DFT results

* F2 adsorption complex on clean Mo(110), coverage 0.89 per nm², reacted: split into 2 × F (on Mo), 1 F-F bond opened: vdW-DF2 shortest F-Mo bond length between adsorbate and surface 2.18 Å